Computed values

compound, symmetry, method, mobility of holes at 900 K by AMSET [cm²/(V s)], peak power factor with holes at 900 K by AMSET [μW/(cm K²)], Seebeck coefficient with 10¹⁹ holes per cm³ at 900 K by AMSET [μV/K], peak figure of merit with holes at 900 K for an assumed lattice, mobility of holes at 900 K by AMSET along the second-best axis [cm²/(V s)], rate at which polar phonons scatter holes in the pure crystal at 900 K [per ps]
tetragonal Cs2MgSnTe4, "I-42m, No. 121", "AMSET without the carriers' screening of phonons (r2SCAN's bands fitted to HSE06's, with spin-orbit coupling)", 3, 3.5, 435, 0.27, 4, 444.6